DFT results

1. K4ZnSb2 (R-3m), +1% biaxial strain in the (10-10) plane: HSE volume per atom 44.2 A^3/atom
2. Zr3InN (Pm-3m): r²SCAN volume per atom 18.3 A^3/atom
3. BaAg2Ga2 (I4/mmm): WC volume per atom 22.9 A^3/atom
4. Hg3Zn3Se4Te2 (Cm): PET-OMat-S (machine-learned potential) volume per atom 29.1 A^3/atom